Simulation summary

## amorphous Si<sub>3</sub>N<sub>4</sub> surface with 4.3 NH<sub>2</sub> nm⁻² and 4.3 NH nm⁻², reaction [C5H9O2]* + MoO2Cl2 → Cl* + [C5H9O2]MoO2Cl at a full inhibitor layer of pivalic acid (bound by tBuCOOH + NH2* → C5H9O2* + NH3; 3.4 per nm²), 1.16 nm² supercell, gas pressure 10 Pa
transition-state theory on optB88-vdW//r2SCAN+rVV10 results
remark: not checked against measurements; a higher saddle may lie on the way; an unconfirmed saddle; its edge-sharing tetrahedra may be unusually reactive; one patch of a glass that a learned potential made; the by-product is still bonded; the slab has a lower form; with estimated vibrations
log10 of the backward rate constant (s⁻¹) at 400 °C: 6.4

## amorphous indium zinc oxide with an atomic In:Zn ratio of 1:1, O atom (neighbours Zn at 2.02 Å (which has 3 O), Zn at 2.03 Å (5 O), In at 2.06 Å (5 O), In at 2.15 Å (5 O); 2.67 Å from the defect) at an O vacancy (charge 0; the missing O was bonded to 3 In and 1 Zn; nearest metals Zn at 1.8 Å, In at 2.0 Å, In at 2.5 Å, In at 2.7 Å and Zn at 2.8 Å), broadening = 1 eV, energy calibrated to expt. ZnO peak
r2SCAN with a full core hole results
remark: such values missed their lab check; a learned potential made the glass
O K-edge XANES onset energy at σ = 0.25 Mb: 531.65 eV
centroid energy of the O K-edge absorption spectrum between 528 and 548 eV: 538.60 eV
E<sub>peak</sub> (O K-edge XAS, peak 1 of 3): 533.4 eV
E<sub>peak</sub> (O K-edge XAS, 2nd of 3 peaks): 535.3 eV
E<sub>peak</sub> (O K-edge absorption, peak 3 of 3): 538.5 eV

## (110) face of bare molybdenum, ordered monolayer of the thiol C11H24OS (R-SH → RS* + ½ H2, R = 11-hydroxyundecyl), 4.77 × 10¹⁴ molecules/cm², 1 per cell
rev-vdW-DF2 results
remark: this kind of calculation missed its lab check
d<sub>SAM</sub> (top uncoated-surface atom to top adsorbate atom, excl. H): 14.5 Å

## reaction Ni(CH2CHCH2)(Cp)* → Ni(CH2CHCH)(Cp)* + H* on Ni-terminated δ-Ni2Si(100) (axes b < a < c)
RPBE//rev-vdW-DF2 results
remark: this method puts whole depositions too far uphill
reaction energy at infinite separation of the adsorbed species: 0.23 eV

## amorphous indium zinc oxide with an atomic In:Zn ratio of 1:2, O atom (neighbours Zn at 1.93 Å (which has 4 O), Zn at 1.96 Å (4 O), In at 2.22 Å (6 O), In at 2.32 Å (5 O)), non-defective cell, melt-quench realization 1
HSE06 ΔSCF on r2SCAN geometries results
remark: not checked against measurements; a learned potential made the glass
O 1s core-level shift (CLS) from the mean O binding energy in the pristine film: 0.10 eV

## clean Si(001)-(2×1) with one Ga atom in the nearest equivalent top-layer site not bonded to the reaction site, reaction Si2H6(g) → Si2H5* + H* (dissociative adsorption) at the two atoms of one dimer (bare Si and bare Si), 2.36 nm² surface cell
r2SCAN+rVV10 results
remark: not checked against measurements
adsorption energy before reaction, E(adsorbed) − E(separated): -0.58 eV
E<sub>rxn</sub> (product vs. separated reactants): -2.57 eV

## pyridine adsorbed on amorphous HfO2 with 6.7 OH per nm², molecular adsorption, coverage 0.84 nm⁻²
rev-vdW-DF2//r2SCAN+rVV10 results
remark: not checked against measurements; one small patch, and a learned potential made the glass
adsorbate binding energy E<sub>b</sub> (more negative = stronger binding): -1.19 eV

## GaAs (F-43m), slip by 1/2[1-10] on (111), in the shuffle set, under 2% tensile biaxial strain in the plane
PBEsol on r2SCAN geometries results
remark: not checked against measurements
unstable stacking fault energy γ<sub>usf</sub> with relaxation only normal to the slip plane: 1179 mJ/m²

## Si-Si oxidation in the SiF<sub>3</sub>-Si(SiH<sub>3</sub>)<sub>3</sub> silicon cluster model by H<sub>2</sub>O<sub>2</sub>(aq), 3 more waters included explicitly, 1 mol dm⁻³ etchant, oxidation proceeds stepwise
ωB97M-V/SMD//B3LYP-D4 results
remark: this method missed its lab check
electronic energy of the reactant complex relative to the isolated reactants: -30.7 kJ/mol
electronic energy of TS1 (Si–O bond formation and H transfer) relative to the separated reactants: -23.5 kJ/mol
ΔE<sub>elec</sub> of the intermediate (adduct) vs. separated reactants: -34.1 kJ/mol
electronic energy of the second transition state relative to the separated reactants (Si-O forms, Si-Si breaks, O-O breaks and H transfer): -1.9 kJ/mol
ΔE<sub>elec</sub> of the product complex vs. separated reactants: -559.2 kJ/mol

## chlorine substituting for oxygen in amorphous indium gallium zinc oxide (In:Ga:Zn = 1:3:2), threefold O site in the pristine host, with Ga at 1.85 Å and In at 2.09 and 2.09 Å
HISS results
remark: a learned potential made the glass; not checked against measurements; one site in one model
E<sub>CBM</sub> - E(+/−): -0.11 eV

## the gas-phase reaction Hhfac → CF3CCC(CF3)O + H2O, Hhfac: hexafluoroacetylacetone (enol), hfac: hexafluoroacetylacetonate
r2SCAN+rVV10//PBE0-D3(BJ) results
remark: not checked against measurements
molar reaction enthalpy at 298 K: 233.3 kJ/mol

## SiHOC(CH<sub>3</sub>)(CHC(CH<sub>3</sub>)(O))* → acac* + SiH* on the Si-terminated PtSi(011) surface (b < a < c), acac: acetylacetonate
RPBE//rev-vdW-DF2 results
remark: not checked against measurements
reaction energy at infinite separation of the adsorbed species: 0.34 eV

## gas-phase ion-pair formation e⁻ + AlMe2(NH3) → AlMe2⁻ + NH3⁺ + e⁻
ωB97M-V//ωB97X-D3(BJ) results
remark: not checked against measurements
thermochemical reaction threshold ΔE(0 K): 9.99 eV

## an adlayer of atomic O on Al-terminated Al3Ta(110), 1.4 nm² cell
optB88-vdW//rev-vdW-DF2 results
remark: not checked against measurements; the surface itself rearranges; at best metastable in rev-vdW-DF2; lies above a mixture of thinner and denser layers in rev-vdW-DF2; may be far too high, as forms that rebuild the surface were set aside
adlayer formation energy per adsorbate at 18.6/nm², with gas-phase O<sub>2</sub> as the reference state: -4.34 eV
adlayer formation energy per adsorbate at 19.4/nm², with gas-phase O<sub>2</sub> as the reference state: -4.33 eV

## amorphous In-Zn oxide (In:Zn = 1:3), O atom (neighbours In at 2.02 Å (which has 4 O), Zn at 2.03 Å (4 O), Zn at 2.03 Å (4 O), Zn at 2.35 Å (4 O); 2.79 Å from the defect) at an O vacancy (charge +1; the missing O was bonded to 1 In and 3 Zn; nearest metals Zn at 1.9 Å, Zn at 1.9 Å, Zn at 2.5 Å, In at 2.6 Å and In at 3.3 Å)
LAK on r2SCAN geometries results
remark: not checked against measurements; a learned potential made the glass; it may ionize in a larger cell; this form is never the stable one in HSE06
contact hyperfine parameter for O-17: -62.9 MHz
¹⁷O hyperfine tensor eigenvalue closest to zero: -55.2 MHz
principal ¹⁷O hyperfine coupling constant of intermediate magnitude: -55.5 MHz
¹⁷O hyperfine principal value (largest in magnitude): -77.8 MHz

## alpha-quartz SiO2 (P3221), As on Si's site next to N on O's site, charge -1, spin 1/2, about C1 symmetry, nucleus: O with 2 Si at 1.60 to 1.61 Å, 4.4 Å from the atom with the most spin
PBEsol on HSE06 geometries results
remark: this charge is never the stable one
isotropic hyperfine interaction with the oxygen-17 nucleus: -11.0 MHz
¹⁷O dipolar hyperfine coupling T (A∥ = a<sub>iso</sub> + 2T): -1.04 MHz
C<sub>Q</sub>(¹⁷O): -5.08 MHz
N↑ − N↓ in the atom's Voronoi cell: 0.008 electrons

## zinc-blende AlAs (F-43m, #216), Mo<sub>Al</sub> center, q = +1, S = 2/2, without phonon–carrier scattering, n<sub>def</sub> = 1×10²⁰ cm⁻³
r2SCAN + T-matrix and Boltzmann transport results
remark: this method missed its lab check on dopants that give free carriers; the defect's scattering is probably a little low; leaves out scattering by the defect's spin or reorientation
lattice thermal conductivity at 300 K with defect scattering from force-constant changes only: 63.0 W m⁻¹ K⁻¹

## the reaction NH3* → NH2* + H* on Si-terminated NiSi2(111)
rev-vdW-DF2 results
remark: this method missed its lab check
activation energy (E<sub>a</sub>) relative to the adsorbed reactant state: 0.86 eV
transition-state level on the energy profile, with the gas-phase reactant as zero: 0.09 eV

## Ti (P6<sub>3</sub>/mmc, #194), (0001)[2-1-10] shear loading, all other σ<sub>ij</sub> = 0
r²SCAN results
remark: in r2SCAN the structure is unstable, or nearly so, even before it's strained
E<sub>strain</sub> at shear strain γ = 21%: 95.6 meV/atom

## gaseous Rh(acac)(cod)⁺, doublet, cation of: (acetylacetonato)(1,5-cyclooctadiene)rhodium
ωB97X-D3(BJ) results
central atom–ligand distance d(Rh–O): 1.988 Å
shortest Rh–C bond length (central atom to ligand): 2.198 Å
max. central atom-ligand distance d(Rh-C): 2.213 Å
O–Rh–O angle: 93 degrees
O-Rh-cod angle: 134 degrees

## bare α-Al2O3(0001), C atom (in CH3Ga; bonded to 3 H and Ga) of reacted GaMe3 (split into CH3Ga (on O) and 2 × CH3 (on Al)), coverage 0.73 per nm²
r2SCAN on r2SCAN+rVV10 geometries results
remark: other products may be lower
Bader effective charge of carbon in the ground state: -0.37 e
Bader charge of C with the core hole (hole charge included): -1.21 e
number of electrons gained by the adsorbate on core-hole formation from Bader analysis, which overestimates the charge transfer: 0.22

## 8-formula-unit anatase TiO<sub>2</sub> cell containing 1 substitutional Mg_Ti and 2 interstitial H_i, most stable arrangement identified, P1 cell fully relaxed at 0 GPa
DD-PBE0 on r2SCAN+rVV10 geometries results
remark: not checked against measurements
calculated band gap: 3.56 eV

## CH<sub>3</sub>C(O)<sub>2</sub>CHC(CH<sub>2</sub>)O on Rh(211)
rev-vdW-DF2 results
smallest bond length between C of the adsorbate and Rh of the surface: 2.12 Å
smallest bond length between O of the adsorbate and Rh of the surface: 2.04 Å
max. C-C bond length (adsorbate): 1.53 Å
max. C-O bond length (adsorbate): 1.43 Å

## a-InGaZnO (In:Ga:Zn = 3:1:1), O atom (bonded to 1 In and 2 Ga; 2.42 Å from the defect) at an O vacancy holding one H (charge -1; as H on metal; the missing O was bonded to 3 In and 1 Ga; nearest metals Ga at 1.7 Å, In at 2.4 Å, In at 2.6 Å, In at 2.9 Å and In at 3.4 Å)
r²SCAN results
remark: such values missed their lab check; a learned potential made the glass; it may ionize in a larger cell; metals trap two of the electrons, and in HSE06 such forms are almost never as stable as charge +1; includes a lasting rearrangement of the glass
nuclear quadrupole coupling constant C_Q of ¹⁷O: 4.91 MHz
electric field gradient asymmetry parameter: 0.22

## wurtzite AlN, Au<sub>i</sub> center, at the chemical-potential limit giving the lowest formation energy, Δμ(Au) = 0 eV (elemental reference)
r2SCAN with HSE06 band edges results
remark: a lower state may be missing; the defect may not keep this charge in a larger cell; an unsure finite-size correction; not checked against measurements
defect formation energy ΔH<sub>D</sub>,q (q = +4, E<sub>F</sub> = E<sub>V</sub>): 5.60 eV
defect formation energy ΔH<sub>D</sub>,q (q = +3, E<sub>F</sub> = E<sub>V</sub>): 5.20 eV

## bare Cu(111) versus amorphous HfO2 with 6.7 OH per nm², initial uptake of tetrakis(tert-butoxo)hafnium after the inhibitor bis(dimethylamino)dimethylsilane (100 Pa; a full layer wherever it stays), precursor at 10 Pa
transition-state theory on r2SCAN+rVV10 (no better than guessing on published processes) results
remark: this method missed its lab check on sticking probabilities; first steps on ideal surfaces, not a film's selectivity; one patch of a glass that a learned potential made; this approach missed its lab check on selectivity; uptake on HfO2 is rough
lg of the substrate-to-substrate uptake rate ratio, Cu(111) divided by HfO<sub>2</sub>, T = 150 °C: 16.4
lg of the substrate-to-substrate uptake rate ratio, Cu(111) divided by HfO<sub>2</sub>, T = 250 °C: 13.8

## MoO(HCl)(NH)Cl<sub>3</sub>* → MoO(NH)Cl<sub>3</sub>* + HCl* on the Mo/N-terminated β-Mo<sub>2</sub>N(001) surface
r2SCAN+rVV10//rev-vdW-DF2 results
remark: this method puts whole depositions too far uphill; may include the slab's own magnetism
reaction energy at infinite separation of the adsorbed species: -1.31 eV

## InP (F-43m) with Cd on 6.25% of the In sites (1.2×10²¹ cm⁻³), periodic array of neutral dopants, at the undoped r2SCAN+rVV10 lattice, no spin-orbit coupling
HSE06 on r2SCAN geometries results
remark: not checked against measurements
ΔE<sub>V</sub> on doping (host-core aligned): 0.135 eV
remaining spectral weight at the top of the valence band: 97 %
VBM weight on Cd: 3.1 %
E<sub>C</sub>(doped) − E<sub>C</sub>(undoped) with the host cores aligned: 0.102 eV
unfolded spectral weight of the conduction band minimum: 99 %
Cd contribution to the conduction band minimum: 1.7 %

## clean TiN(100), C atom (bonded to H and 2 O) of intact adsorbed HCOOH, surface coverage 0.86 nm⁻²
r2SCAN on r2SCAN+rVV10 geometries results
remark: at best metastable, as a reacted form is lower
Bader effective charge of carbon in the ground state: 1.63 e
Bader charge of C with the core hole (hole charge included): 0.34 e
number of electrons gained by the adsorbate on core-hole formation from Bader analysis, which overestimates the charge transfer: 1.09

## the gas-phase abstraction Ni(acac)2 + H → Ni(CH3C(O)CHC(CH2)O)(acac) + H2, acac: acetylacetonate
ωB97M-V//ωB97X-D3(BJ) results
remark: this method missed its lab check on transition metals' reaction enthalpies; a ground state's spin is unsure
ΔH of reaction at 298 K: -37.2 kJ/mol
ΔG of reaction at 100 °C and 1 bar: -43.3 kJ/mol
ΔG of reaction at 200 °C and 1 bar: -45.4 kJ/mol
ΔG of reaction at 300 °C and 1 bar: -47.6 kJ/mol
ΔG of reaction at 400 °C and 1 bar: -49.8 kJ/mol

## reaction Co(CH2CHCH2)* → Co* + CH2CHCH2* on Si-terminated CoSi2(111) precovered with 16.1 Si per nm², surface cell area 1.12 nm²
RPBE//rev-vdW-DF2 results
remark: this method puts whole depositions too far uphill
reaction energy at infinite separation of the adsorbed species: 0.47 eV

## Si-Si oxidation in the SiH<sub>2</sub>(OH)-Si(OH)<sub>3</sub> silicon cluster model by H<sub>2</sub>O<sub>2</sub>(aq), 3 more waters included explicitly, 1 mol dm⁻³ etchant, oxidation proceeds stepwise
ωB97M-V/SMD//B3LYP-D4 results
remark: this method missed its lab check; the change with temperature is unreliable
overall free-energy barrier ΔG‡ (80 °C, largest climb from the reactants or any earlier minimum): 98.4 kJ/mol
lg(k/s⁻¹) per bond from Eyring theory at 80 °C and c(etchant) = 1 mol/L: -1.7